[PBEsol on HSE06 geometries] HfSiO4 (I41/amd), Y on Hf's site next to interstitial H, charge +1, spin 1/2, about C1 symmetry, nucleus: O with 1 Si at 1.60 Å and 2 Hf at 2.12 to 2.26 Å, 2.63 Å from the atom with the most spin (remark: the sign means little, as η is near 1): ¹⁷O CQ = -1.88 MHz
[r²SCAN on r²SCAN+rVV10 geometries] vitreous La2O3, reaction La-O + H2 → La-H + H-O of one molecule with one La-O bond, at one 2.39 Å bond picked for a low transition state and for a low product, with the attacked La bonded to 6 O, and the leaving O to 3 La at angles of 105° and 106° to the bond (remark: not checked against measurements; a learned potential made the glass; the search is unsure in glasses with a metal): energy of the unreacted molecule adjacent to the bond vs. the isolated molecule and guest-free glass = 0.21 eV